Relaxed structures from a DFT study of B on Ga's site next to interstitial Ga in GaN (P63mc)

They can include metastable forms and reference structures, such as a clean host or a free molecule. Learned potentials proposed many of the starting structures, and made any amorphous part.

A periodic cell (BGa150N150, charge +1), relaxed in HSE06:
301
Lattice="15.9242 0 0 -7.9621 13.7908 0 0 0 15.534" pbc="T T T"
Ga -0.01 1.835 -0.001
Ga 3.178 1.839 0.003
Ga 6.372 1.84 0
Ga 9.552 1.841 -0.001
Ga 1.628 4.519 0.006
Ga 7.968 4.594 -0.001
Ga 11.144 4.598 -0.001
Ga 0.071 7.088 0.041
Ga -3.192 7.371 0.015
Ga 9.554 7.352 0
Ga -4.872 10.13 0.014
Ga 4.862 10.121 0.006
Ga 7.959 10.119 0.003
Ga 1.859 10.185 0.041
Ga -6.393 12.885 0.004
Ga -3.246 12.945 0.014
Ga -0.018 12.87 0.015
Ga 6.368 12.881 -0.001
Ga -1.939 10.313 0.165
N 12.735 1.841 1.949
N -1.596 4.604 1.947
N 4.777 4.595 1.95
N 0.001 7.356 1.94
N 3.186 7.354 1.946
N 6.371 7.356 1.95
N 1.592 10.112 1.94
N 3.177 12.871 1.947
N -0.008 1.843 1.951
N 3.175 1.844 1.956
N 6.365 1.839 1.954
N 9.551 1.839 1.951
N 1.59 4.594 1.957
N 7.962 4.597 1.952
N 11.145 4.599 1.951
N -3.189 7.367 1.963
N 9.552 7.359 1.954
N -4.806 10.124 1.967
N 4.779 10.117 1.957
N 7.952 10.119 1.956
N -6.384 12.879 1.957
N -3.208 12.891 1.967
N -0.013 12.869 1.963
N 6.362 12.876 1.951
N -1.672 10.159 2.062
Ga 1.583 0.926 2.594
Ga 4.766 0.937 2.602
Ga 7.959 0.928 2.592
Ga 11.143 0.924 2.589
Ga 14.326 0.923 2.59
Ga -0.005 3.677 2.59
Ga 3.187 3.678 2.596
Ga 6.371 3.678 2.59
Ga 9.553 3.678 2.589
Ga 12.734 3.679 2.589
Ga -1.607 6.436 2.599
Ga 1.607 6.43 2.601
Ga 4.785 6.431 2.585
Ga 7.962 6.434 2.59
Ga 11.138 6.434 2.592
Ga -3.242 9.19 2.647
Ga -0.032 9.212 2.571
Ga 3.197 9.184 2.601
Ga 6.37 9.191 2.596
Ga 9.533 9.194 2.602
Ga -4.797 11.963 2.605
Ga -1.618 12.003 2.647
Ga 1.584 11.965 2.599
Ga 4.775 11.957 2.59
Ga 7.952 11.957 2.594
N 1.588 0.923 4.544
N 7.96 0.923 4.543
N 11.144 0.921 4.539
N 14.328 0.922 4.54
N -0.004 3.679 4.539
N 3.184 3.68 4.544
N 6.369 3.678 4.541
N 9.553 3.678 4.541
N 12.737 3.68 4.539
N -1.596 6.44 4.543
N 1.59 6.438 4.542
N 4.778 6.435 4.536
N 7.961 6.435 4.541
N 11.143 6.435 4.543
N -0.009 9.199 4.523
N 3.181 9.195 4.542
N 6.367 9.193 4.544
N 1.587 11.953 4.543
N 4.774 11.954 4.539
N 7.956 11.954 4.544
N 4.773 0.926 4.551
N -3.205 9.192 4.58
N 9.546 9.194 4.551
N -4.784 11.956 4.554
N -1.601 11.97 4.58
Ga -0.005 1.84 5.178
Ga 3.179 1.843 5.183
Ga 6.368 1.842 5.183
Ga 9.553 1.842 5.179
Ga 12.737 1.84 5.176
Ga -1.595 4.595 5.175
Ga 1.59 4.594 5.175
Ga 4.779 4.597 5.178
Ga 7.962 4.597 5.178
Ga 11.144 4.597 5.179
Ga -3.195 7.35 5.19
Ga -0.003 7.36 5.175
Ga 3.19 7.352 5.173
Ga 6.37 7.354 5.178
Ga 9.55 7.354 5.183
Ga -4.795 10.12 5.199
Ga -1.602 10.119 5.182
Ga 1.586 10.113 5.175
Ga 4.779 10.117 5.175
Ga 7.956 10.116 5.183
Ga -6.379 12.876 5.184
Ga -3.2 12.883 5.199
Ga -0.001 12.883 5.19
Ga 3.185 12.875 5.175
Ga 6.366 12.875 5.178
N -0.002 1.839 7.129
N 3.183 1.838 7.133
N 6.369 1.839 7.134
N 9.554 1.839 7.131
N 12.738 1.84 7.128
N -1.594 4.594 7.124
N 1.592 4.592 7.123
N 4.779 4.596 7.129
N 7.963 4.596 7.13
N 11.146 4.597 7.131
N -3.189 7.354 7.136
N 0 7.356 7.129
N 3.191 7.351 7.119
N 6.371 7.354 7.129
N 9.554 7.355 7.134
N -4.782 10.117 7.145
N -1.592 10.113 7.137
N 1.592 10.113 7.129
N 4.782 10.116 7.123
N 7.962 10.115 7.133
N -6.373 12.873 7.134
N -3.19 12.874 7.145
N -0.001 12.876 7.136
N 3.187 12.874 7.124
N 6.368 12.873 7.129
Ga 1.602 6.429 7.746
Ga 3.195 9.189 7.746
Ga 1.59 0.921 7.767
Ga 4.776 0.923 7.772
Ga 7.962 0.924 7.771
Ga 11.147 0.922 7.764
Ga 14.33 0.92 7.764
Ga -0.001 3.676 7.761
Ga 3.187 3.676 7.763
Ga 6.372 3.678 7.767
Ga 9.554 3.678 7.766
Ga 12.737 3.676 7.764
Ga -1.599 6.429 7.753
Ga 4.782 6.433 7.764
Ga 7.963 6.434 7.767
Ga 11.143 6.433 7.771
Ga -3.19 9.193 7.765
Ga 0 9.194 7.764
Ga 6.372 9.192 7.763
Ga 9.551 9.193 7.772
Ga -4.784 11.956 7.776
Ga -1.595 11.956 7.765
Ga 1.595 11.961 7.753
Ga 4.778 11.954 7.761
Ga 7.96 11.954 7.767
N 1.592 0.919 9.719
N 4.78 0.918 9.723
N 7.963 0.918 9.724
N 11.148 0.922 9.717
N 14.332 0.919 9.717
N 0.001 3.676 9.714
N 3.192 3.672 9.714
N 6.374 3.675 9.719
N 9.556 3.676 9.719
N 12.738 3.675 9.717
N -1.604 6.424 9.702
N 1.612 6.42 9.695
N 4.784 6.432 9.717
N 7.966 6.433 9.719
N 11.149 6.435 9.724
N -3.186 9.193 9.722
N 0.009 9.188 9.734
N 3.208 9.184 9.695
N 6.378 9.191 9.714
N 9.557 9.192 9.723
N -4.779 11.953 9.726
N -1.592 11.953 9.722
N 1.597 11.968 9.702
N 4.779 11.952 9.714
N 7.962 11.953 9.719
Ga -1.594 4.587 10.348
Ga 1.6 4.583 10.344
Ga 0.007 7.308 10.288
Ga 3.194 7.35 10.344
Ga -1.603 10.12 10.334
Ga 1.636 10.131 10.288
Ga 4.793 10.114 10.344
Ga 3.193 12.877 10.348
Ga 0 1.836 10.351
Ga 3.185 1.835 10.351
Ga 6.372 1.838 10.357
Ga 9.556 1.839 10.354
Ga 12.74 1.838 10.35
Ga 4.782 4.592 10.351
Ga 7.965 4.595 10.354
Ga 11.147 4.596 10.354
Ga -3.185 7.354 10.353
Ga 6.376 7.353 10.351
Ga 9.556 7.354 10.356
Ga -4.78 10.115 10.357
Ga 7.966 10.115 10.351
Ga -6.372 12.873 10.356
Ga -3.188 12.873 10.357
Ga 0.001 12.872 10.353
Ga 6.372 12.873 10.351
N 0.013 7.29 12.238
N 1.655 10.134 12.238
N -0.001 1.836 12.305
N 3.186 1.83 12.302
N 6.373 1.834 12.31
N 9.554 1.836 12.308
N 12.74 1.838 12.304
N -1.591 4.59 12.305
N 1.601 4.577 12.297
N 4.783 4.591 12.305
N 7.966 4.595 12.307
N 11.149 4.598 12.308
N -3.178 7.361 12.315
N 3.191 7.351 12.305
N 6.378 7.353 12.305
N 9.561 7.355 12.31
N -4.771 10.117 12.311
N -1.571 10.1 12.32
N 4.799 10.115 12.297
N 7.97 10.117 12.302
N -6.372 12.872 12.31
N -3.185 12.865 12.311
N -0.001 12.862 12.315
N 3.191 12.874 12.305
N 6.371 12.873 12.305
Ga 0.076 9.15 12.619
Ga 1.591 0.919 12.942
Ga 4.777 0.919 12.939
Ga 7.964 0.918 12.946
Ga 11.149 0.923 12.937
Ga 14.331 0.92 12.939
Ga 0.004 3.671 12.937
Ga 3.196 3.664 12.935
Ga 6.376 3.674 12.942
Ga 9.556 3.676 12.942
Ga 12.737 3.674 12.937
Ga -1.592 6.426 12.921
Ga 1.615 6.407 12.929
Ga 4.791 6.428 12.938
Ga 7.969 6.432 12.942
Ga 11.149 6.435 12.946
Ga 3.221 9.189 12.929
Ga 6.386 9.191 12.935
Ga 9.554 9.194 12.939
Ga -4.783 11.955 12.948
Ga 1.601 11.956 12.921
Ga 4.785 11.952 12.937
Ga 7.961 11.953 12.942
Ga -3.191 9.196 12.956
Ga -1.597 11.956 12.956
N 0.663 8.811 14.56
N 1.585 0.926 14.897
N 7.964 0.91 14.901
N 11.145 0.926 14.892
N 14.325 0.923 14.893
N 4.766 0.953 14.891
N -0.002 3.674 14.895
N 3.211 3.653 14.888
N 6.382 3.672 14.895
N 9.558 3.675 14.896
N 12.733 3.676 14.892
N 1.667 6.327 14.89
N -1.589 6.438 14.887
N 4.801 6.422 14.891
N 7.973 6.427 14.895
N 11.156 6.438 14.901
N -3.3 9.21 14.912
N 3.317 9.184 14.89
N 6.404 9.183 14.888
N 9.52 9.187 14.891
N 1.592 11.947 14.887
N -4.802 11.966 14.906
N -1.664 12.044 14.912
N 4.78 11.955 14.895
N 7.952 11.955 14.897
B -0.357 9.4 15.035
Ga 12.737 1.84 15.532
Ga -1.606 4.573 15.529
Ga 4.792 4.585 15.53
Ga 3.22 7.334 15.527
Ga 6.387 7.348 15.53
Ga 3.198 12.895 15.529

A periodic cell (BGa150N150, net moment 1 μB), relaxed in HSE06:
301
Lattice="15.9242 0 0 -7.9621 13.7908 0 0 0 15.534" pbc="T T T"
Ga 3.184 1.838 0
Ga 6.365 1.836 0.006
Ga 4.773 4.599 0.003
Ga 0.003 7.357 0.003
Ga 3.183 7.356 0.002
Ga 6.363 7.359 0.008
Ga -4.777 10.118 0.006
Ga -1.591 10.115 0.006
Ga 1.592 10.113 0.002
Ga 4.775 10.114 0.002
Ga 7.958 10.116 0.003
Ga -6.369 12.872 0
Ga -3.185 12.872 0.003
Ga -0.001 12.869 0.006
Ga 3.184 12.868 0.003
N 0.005 1.836 1.944
N 9.554 1.826 1.93
N 12.745 1.813 1.913
N -1.567 4.605 1.913
N 1.599 4.599 1.948
N 7.95 4.602 1.932
N 11.152 4.594 1.932
N -3.174 7.361 1.93
N 9.544 7.362 1.932
N 6.371 12.865 1.948
N 3.187 1.837 1.952
N 6.37 1.837 1.957
N 4.775 4.599 1.954
N 0.002 7.356 1.955
N 3.184 7.356 1.954
N 6.366 7.357 1.959
N -4.776 10.113 1.957
N -1.591 10.114 1.958
N 1.592 10.113 1.955
N 4.775 10.113 1.954
N 7.959 10.113 1.954
N -6.367 12.87 1.951
N -3.184 12.871 1.955
N 0 12.869 1.958
N 3.184 12.869 1.955
Ga 9.537 3.667 2.53
Ga 12.778 3.655 2.499
Ga 11.147 6.456 2.53
Ga 1.595 0.917 2.586
Ga 4.778 0.918 2.59
Ga 7.964 0.919 2.589
Ga 11.149 0.921 2.578
Ga 14.338 0.913 2.576
Ga 0.009 3.675 2.576
Ga 3.186 3.676 2.585
Ga 6.367 3.678 2.584
Ga -1.593 6.433 2.578
Ga 1.593 6.435 2.589
Ga 4.775 6.437 2.591
Ga 7.962 6.436 2.583
Ga -3.183 9.192 2.589
Ga 0.001 9.193 2.591
Ga 3.184 9.194 2.59
Ga 6.367 9.195 2.591
Ga 9.553 9.196 2.584
Ga -4.776 11.952 2.59
Ga -1.592 11.952 2.591
Ga 1.593 11.951 2.591
Ga 4.778 11.952 2.589
Ga 7.964 11.951 2.585
N 12.818 3.632 4.414
N 1.601 0.914 4.538
N 4.781 0.917 4.543
N 7.966 0.921 4.545
N 11.148 0.928 4.539
N 14.349 0.905 4.527
N 0.021 3.67 4.527
N 3.189 3.674 4.536
N 6.365 3.676 4.536
N 9.526 3.666 4.47
N -1.6 6.43 4.539
N 1.59 6.436 4.542
N 4.775 6.438 4.544
N 7.963 6.435 4.542
N 11.142 6.466 4.47
N -3.184 9.189 4.545
N 0 9.191 4.544
N 3.183 9.195 4.542
N 6.367 9.194 4.544
N 9.553 9.199 4.536
N 7.967 11.95 4.536
N -4.773 11.95 4.543
N -1.591 11.951 4.543
N 1.595 11.953 4.544
N 4.776 11.954 4.542
Ga 11.189 4.573 4.912
Ga 0.009 1.833 5.168
Ga 3.189 1.838 5.175
Ga 6.371 1.84 5.176
Ga 12.76 1.834 5.153
Ga 9.557 1.857 5.171
Ga -1.579 4.581 5.153
Ga 1.601 4.595 5.17
Ga 4.774 4.598 5.171
Ga 7.961 4.593 5.168
Ga -3.199 7.344 5.171
Ga -0.006 7.351 5.177
Ga 3.182 7.357 5.178
Ga 6.37 7.355 5.182
Ga 9.557 7.358 5.168
Ga -4.778 10.111 5.176
Ga -1.592 10.111 5.173
Ga 1.592 10.113 5.178
Ga 4.774 10.115 5.178
Ga 7.959 10.115 5.171
Ga -6.367 12.868 5.175
Ga -3.183 12.87 5.177
Ga 0.002 12.871 5.173
Ga 3.185 12.879 5.177
Ga 6.375 12.865 5.17
B 11.411 4.445 6.896
N 12.796 1.743 7.112
N 0.019 1.828 7.127
N 3.191 1.837 7.13
N 6.364 1.835 7.134
N 9.544 1.852 7.14
N -1.482 4.595 7.112
N 1.621 4.603 7.122
N 4.743 4.607 7.123
N 7.853 4.599 7.121
N -3.202 7.358 7.14
N -0.01 7.356 7.132
N 3.177 7.362 7.13
N 6.361 7.36 7.136
N 9.498 7.448 7.121
N -4.777 10.119 7.134
N -1.587 10.117 7.127
N 1.589 10.115 7.131
N 4.767 10.116 7.13
N 7.936 10.137 7.123
N 6.378 12.843 7.122
N -6.365 12.867 7.13
N -3.182 12.869 7.131
N -0.001 12.864 7.127
N 3.178 12.879 7.132
Ga 1.607 0.911 7.765
Ga 4.775 0.913 7.769
Ga 7.948 0.895 7.769
Ga 11.155 0.93 7.773
Ga 14.375 0.866 7.768
Ga 12.975 3.541 7.798
Ga 0.067 3.667 7.768
Ga 3.183 3.675 7.769
Ga 6.294 3.676 7.77
N 10.62 4.901 7.843
Ga -1.598 6.423 7.773
Ga 1.589 6.438 7.763
Ga 4.768 6.442 7.765
Ga 7.958 6.438 7.773
Ga -3.171 9.218 7.769
Ga 0.001 9.193 7.767
Ga 3.18 9.197 7.767
Ga 6.359 9.199 7.765
Ga 9.518 9.26 7.77
Ga -4.773 11.957 7.769
Ga -1.592 11.951 7.767
Ga 1.593 11.951 7.767
Ga 4.773 11.954 7.763
Ga 7.963 11.955 7.769
Ga 9.265 3.591 7.928
Ga 11.077 6.729 7.927
N 1.594 0.918 9.718
N 4.773 0.917 9.721
N 7.948 0.902 9.723
N 11.141 0.92 9.726
N 14.336 0.914 9.721
N 0.006 3.676 9.721
N 3.177 3.675 9.721
N 6.34 3.677 9.726
N 12.765 3.663 9.73
N -1.596 6.44 9.726
N 1.591 6.436 9.717
N 4.771 6.437 9.72
N 7.962 6.436 9.732
N -3.177 9.214 9.723
N -0.001 9.196 9.72
N 3.182 9.195 9.72
N 6.366 9.198 9.72
N 9.54 9.219 9.726
N -4.778 11.956 9.721
N -1.595 11.953 9.719
N 1.59 11.951 9.72
N 4.776 11.952 9.717
N 7.96 11.96 9.721
N 9.455 3.612 9.845
N 11.154 6.554 9.845
Ga 11.113 4.617 10.237
Ga 0.002 1.837 10.355
Ga 3.183 1.838 10.358
Ga 6.363 1.837 10.36
Ga 9.536 1.791 10.41
Ga 12.739 1.831 10.368
Ga -1.586 4.601 10.368
Ga 1.592 4.6 10.36
Ga 4.758 4.6 10.364
Ga 7.91 4.606 10.412
Ga -3.153 7.394 10.41
Ga 0.003 7.357 10.354
Ga 3.181 7.358 10.356
Ga 6.361 7.36 10.355
Ga 9.52 7.395 10.412
Ga -4.779 10.12 10.36
Ga -1.587 10.123 10.361
Ga 1.592 10.113 10.358
Ga 4.773 10.115 10.356
Ga 7.95 10.128 10.364
Ga -6.37 12.873 10.358
Ga -3.186 12.872 10.359
Ga -0.006 12.862 10.361
Ga 3.185 12.867 10.354
Ga 6.367 12.87 10.36
N 0.002 1.838 12.305
N 3.184 1.839 12.31
N 6.366 1.838 12.313
N 9.549 1.818 12.346
N 12.737 1.833 12.314
N -1.589 4.601 12.314
N 1.592 4.6 12.31
N 4.769 4.599 12.315
N 7.938 4.607 12.347
N 11.139 4.601 12.256
N -3.17 7.37 12.346
N 0.004 7.359 12.306
N 3.182 7.358 12.309
N 6.36 7.361 12.309
N 9.533 7.37 12.347
N -4.779 10.116 12.313
N -1.591 10.117 12.313
N 1.591 10.114 12.31
N 4.774 10.114 12.309
N 7.955 10.119 12.315
N -6.371 12.872 12.31
N -3.185 12.871 12.312
N -0.003 12.868 12.313
N 3.183 12.865 12.306
N 6.367 12.87 12.31
Ga 1.592 0.919 12.945
Ga 4.774 0.919 12.948
Ga 14.334 0.919 12.94
Ga 0.001 3.675 12.94
Ga 3.18 3.677 12.948
Ga 9.557 3.682 12.921
Ga 12.723 3.687 12.916
Ga 1.592 6.438 12.946
Ga 4.772 6.439 12.948
Ga 11.144 6.431 12.921
Ga 0 9.195 12.947
Ga 3.182 9.195 12.946
Ga 6.364 9.197 12.948
Ga -4.778 11.955 12.948
Ga 1.591 11.951 12.947
Ga 4.775 11.951 12.946
Ga 7.96 11.956 12.948
Ga 7.951 0.912 12.959
Ga 11.149 0.908 12.951
Ga 6.354 3.673 12.959
Ga -1.582 6.439 12.951
Ga 7.944 6.446 12.965
Ga -3.184 9.207 12.959
Ga 9.55 9.209 12.959
Ga -1.594 11.953 12.951
N 1.595 0.918 14.896
N 4.776 0.918 14.9
N 7.953 0.914 14.905
N 11.147 0.91 14.894
N 14.339 0.915 14.888
N 0.008 3.673 14.888
N 3.184 3.677 14.899
N 6.36 3.673 14.905
N 9.551 3.678 14.883
N 12.74 3.677 14.877
N -1.585 6.44 14.894
N 1.593 6.437 14.898
N 4.774 6.437 14.9
N 7.952 6.442 14.907
N 11.145 6.438 14.883
N -3.185 9.204 14.905
N 0 9.195 14.9
N 3.183 9.194 14.899
N 6.367 9.195 14.9
N 9.553 9.205 14.905
N -4.777 11.954 14.9
N -1.593 11.952 14.903
N 1.591 11.952 14.9
N 4.776 11.951 14.898
N 7.962 11.953 14.899
Ga 0.003 1.837 15.527
Ga 9.554 1.834 15.513
Ga 12.742 1.83 15.504
Ga -1.584 4.599 15.504
Ga 1.593 4.598 15.531
Ga 7.956 4.598 15.517
Ga 11.146 4.597 15.509
Ga -3.182 7.358 15.513
Ga 9.55 7.36 15.517
Ga 6.369 12.87 15.531

A periodic cell (BGa150N150, charge +1), relaxed in DD-r2SCAN (18.4% exact exchange):
301
Lattice="15.8551 0 0 -7.9275 13.7309 0 0 0 15.4707" pbc="T T T"
Ga 3.165 1.831 0.003
Ga 6.345 1.832 0
Ga 9.511 1.832 -0.001
Ga 1.622 4.499 0.006
Ga 7.934 4.573 -0.001
Ga 11.096 4.578 -0.001
Ga 0.073 7.059 0.038
Ga -3.178 7.339 0.014
Ga 9.513 7.32 0
Ga -4.852 10.086 0.015
Ga 1.851 10.138 0.038
Ga 4.842 10.077 0.006
Ga 7.924 10.074 0.003
Ga -6.366 12.829 0.004
Ga -0.017 12.813 0.014
Ga -3.233 12.89 0.015
Ga -1.933 10.27 0.166
N -0.008 1.835 1.942
N 3.161 1.836 1.947
N 6.338 1.83 1.945
N 9.51 1.831 1.942
N 12.68 1.833 1.941
N -1.589 4.585 1.938
N 1.584 4.573 1.948
N 4.757 4.574 1.941
N 7.928 4.576 1.943
N 11.097 4.579 1.942
N 0.001 7.325 1.931
N 3.173 7.322 1.937
N 6.344 7.324 1.941
N 9.511 7.327 1.945
N 1.584 10.067 1.931
N 4.758 10.072 1.948
N 7.918 10.075 1.947
N -6.356 12.823 1.948
N 3.163 12.814 1.938
N 6.335 12.82 1.942
N -3.175 7.335 1.954
N -4.785 10.08 1.958
N -3.195 12.835 1.958
N -0.012 12.812 1.954
N -1.665 10.115 2.055
Ga 1.577 0.921 2.583
Ga 4.746 0.933 2.592
Ga 7.925 0.923 2.581
Ga 11.095 0.919 2.578
Ga 14.264 0.918 2.579
Ga -0.005 3.661 2.579
Ga 3.174 3.662 2.586
Ga 6.344 3.662 2.579
Ga 9.512 3.662 2.579
Ga 12.679 3.662 2.578
Ga -1.6 6.409 2.587
Ga 1.6 6.402 2.59
Ga 4.765 6.403 2.574
Ga 7.928 6.405 2.579
Ga 11.091 6.405 2.581
Ga -3.229 9.15 2.637
Ga 3.183 9.143 2.59
Ga -0.032 9.172 2.562
Ga 6.343 9.151 2.586
Ga 9.492 9.154 2.592
Ga -4.776 11.911 2.594
Ga 1.577 11.911 2.587
Ga 4.754 11.904 2.579
Ga 7.918 11.904 2.583
Ga -1.611 11.952 2.637
N 1.581 0.919 4.525
N 4.752 0.922 4.532
N 7.926 0.919 4.524
N 11.096 0.916 4.519
N 14.266 0.917 4.521
N -0.004 3.663 4.52
N 3.171 3.664 4.525
N 6.342 3.662 4.522
N 9.512 3.662 4.522
N 12.682 3.663 4.519
N -1.588 6.412 4.524
N 1.583 6.41 4.523
N 4.758 6.407 4.517
N 7.927 6.407 4.522
N 11.095 6.407 4.523
N -0.009 9.159 4.505
N 3.167 9.155 4.523
N 6.34 9.152 4.525
N 9.505 9.154 4.532
N -4.763 11.904 4.535
N 1.58 11.9 4.524
N 4.753 11.902 4.52
N 7.922 11.901 4.525
N -3.191 9.152 4.562
N -1.594 11.918 4.562
Ga -0.005 1.832 5.157
Ga 3.166 1.834 5.162
Ga 6.341 1.834 5.162
Ga 9.512 1.833 5.157
Ga 12.681 1.832 5.155
Ga -1.588 4.575 5.154
Ga 1.583 4.573 5.154
Ga 4.758 4.577 5.157
Ga 7.927 4.577 5.157
Ga 11.096 4.576 5.157
Ga -3.181 7.318 5.169
Ga -0.003 7.328 5.154
Ga 3.176 7.32 5.152
Ga 6.343 7.321 5.157
Ga 9.509 7.322 5.162
Ga -4.774 10.076 5.178
Ga -1.595 10.074 5.161
Ga 1.58 10.069 5.154
Ga 4.758 10.073 5.154
Ga 7.922 10.072 5.162
Ga -6.351 12.82 5.163
Ga -3.186 12.827 5.178
Ga 0 12.826 5.169
Ga 3.171 12.818 5.154
Ga 6.339 12.819 5.157
N -0.002 1.83 7.099
N 3.17 1.829 7.104
N 6.342 1.83 7.105
N 9.513 1.831 7.101
N 12.683 1.831 7.098
N -1.587 4.573 7.095
N 1.586 4.571 7.094
N 4.759 4.576 7.099
N 7.929 4.576 7.101
N 11.098 4.577 7.101
N -3.175 7.322 7.107
N 0.001 7.323 7.1
N 3.178 7.319 7.09
N 6.344 7.321 7.099
N 9.513 7.323 7.104
N -4.761 10.072 7.116
N -1.585 10.069 7.108
N 1.585 10.068 7.1
N 4.761 10.071 7.094
N 7.928 10.071 7.104
N -6.345 12.817 7.105
N -3.176 12.817 7.116
N -0.001 12.819 7.107
N 3.173 12.818 7.095
N 6.341 12.817 7.099
Ga 1.583 0.916 7.735
Ga 4.756 0.919 7.74
Ga 7.928 0.919 7.739
Ga 11.099 0.917 7.732
Ga 14.268 0.916 7.732
Ga -0.001 3.659 7.73
Ga 3.174 3.66 7.731
Ga 6.344 3.661 7.735
Ga 9.513 3.661 7.734
Ga 12.682 3.66 7.732
Ga -1.592 6.401 7.721
Ga 1.595 6.401 7.714
Ga 4.762 6.404 7.732
Ga 7.929 6.406 7.735
Ga 11.095 6.405 7.739
Ga 3.182 9.149 7.714
Ga -3.175 9.153 7.734
Ga 0 9.154 7.733
Ga 6.345 9.152 7.731
Ga 9.51 9.152 7.74
Ga -4.763 11.903 7.744
Ga -1.587 11.904 7.734
Ga 1.588 11.909 7.721
Ga 4.758 11.901 7.73
Ga 7.925 11.901 7.735
N 1.585 0.914 9.679
N 4.76 0.913 9.683
N 7.929 0.913 9.684
N 11.1 0.917 9.677
N 14.27 0.915 9.677
N 0.001 3.659 9.674
N 3.179 3.655 9.674
N 6.347 3.658 9.679
N 9.515 3.66 9.679
N 12.683 3.659 9.677
N -1.597 6.396 9.662
N 1.606 6.392 9.655
N 4.764 6.403 9.677
N 7.932 6.405 9.679
N 11.101 6.407 9.684
N 0.01 9.148 9.694
N 3.195 9.144 9.655
N -3.171 9.153 9.683
N 6.351 9.15 9.674
N 9.516 9.152 9.683
N -4.758 11.9 9.686
N -1.585 11.9 9.683
N 1.59 11.915 9.662
N 4.759 11.9 9.674
N 7.928 11.901 9.679
Ga 0.007 7.276 10.246
Ga 1.63 10.086 10.246
Ga 0 1.828 10.309
Ga 3.172 1.826 10.309
Ga 6.344 1.83 10.314
Ga 9.515 1.831 10.312
Ga 12.685 1.83 10.308
Ga -1.586 4.567 10.306
Ga 1.593 4.563 10.302
Ga 4.762 4.572 10.309
Ga 7.931 4.575 10.311
Ga 11.099 4.575 10.312
Ga -3.171 7.322 10.311
Ga 3.181 7.317 10.302
Ga 6.349 7.32 10.309
Ga 9.515 7.321 10.314
Ga -4.759 10.071 10.315
Ga -1.596 10.075 10.293
Ga 4.773 10.069 10.302
Ga 7.932 10.071 10.309
Ga -6.344 12.816 10.314
Ga -3.174 12.816 10.315
Ga 0.001 12.816 10.311
Ga 3.179 12.821 10.306
Ga 6.344 12.816 10.309
N 1.595 4.556 12.246
N 0.014 7.257 12.188
N 1.65 10.09 12.188
N 4.779 10.071 12.246
N 0 1.828 12.254
N 3.172 1.821 12.251
N 6.346 1.825 12.259
N 9.513 1.828 12.258
N 12.685 1.83 12.253
N -1.584 4.57 12.254
N 4.763 4.57 12.254
N 7.932 4.574 12.256
N 11.101 4.578 12.258
N -3.163 7.329 12.264
N 3.178 7.319 12.254
N 6.351 7.32 12.254
N 9.52 7.322 12.259
N -4.75 10.072 12.26
N -1.562 10.056 12.271
N 7.936 10.073 12.251
N -6.344 12.816 12.259
N -3.171 12.808 12.26
N -0.001 12.806 12.264
N 3.178 12.817 12.254
N 6.344 12.817 12.254
Ga 0.078 9.109 12.57
Ga 1.585 0.915 12.889
Ga 4.757 0.915 12.886
Ga 7.93 0.913 12.893
Ga 11.101 0.918 12.884
Ga 14.269 0.915 12.886
Ga 3.182 3.648 12.883
Ga 0.004 3.655 12.884
Ga 6.349 3.657 12.889
Ga 9.515 3.66 12.889
Ga 12.683 3.658 12.884
Ga -1.584 6.398 12.868
Ga 1.609 6.377 12.876
Ga 4.771 6.399 12.885
Ga 7.935 6.403 12.889
Ga 11.102 6.407 12.893
Ga 3.209 9.148 12.876
Ga -3.177 9.156 12.904
Ga 6.36 9.151 12.883
Ga 9.513 9.153 12.886
Ga -4.763 11.903 12.895
Ga -1.59 11.904 12.904
Ga 1.594 11.904 12.868
Ga 4.764 11.899 12.884
Ga 7.927 11.901 12.889
N 0.657 8.775 14.503
N 1.578 0.922 14.836
N 4.746 0.949 14.83
N 7.93 0.906 14.84
N 11.097 0.921 14.83
N 14.263 0.919 14.832
N 3.198 3.636 14.827
N -0.002 3.658 14.834
N 6.355 3.656 14.834
N 9.517 3.659 14.834
N 12.678 3.66 14.83
N 1.662 6.298 14.828
N -1.58 6.411 14.826
N 4.782 6.393 14.83
N 7.939 6.399 14.834
N 11.108 6.41 14.84
N 3.304 9.142 14.828
N 6.377 9.143 14.827
N 9.478 9.146 14.83
N -4.782 11.914 14.845
N 1.585 11.894 14.826
N 4.759 11.903 14.834
N 7.917 11.903 14.836
N -3.288 9.17 14.851
N -1.658 11.993 14.851
B -0.36 9.362 14.973
Ga -0.01 1.827 15.469
Ga 12.681 1.832 15.468
Ga -1.599 4.554 15.465
Ga 4.772 4.565 15.467
Ga 3.208 7.301 15.463
Ga 6.36 7.316 15.467
Ga 3.184 12.838 15.465
Ga 6.34 12.825 15.469
